DFT results

DFT-LDA predicts that substitutional carbon on the phosphorus site (9-fold site) in IrTiP (P31m, no. 157) (site fraction 1/9) (remark: doubtful: it includes the strain energy of another functional's geometry) has a substitution energy of 3.35 eV.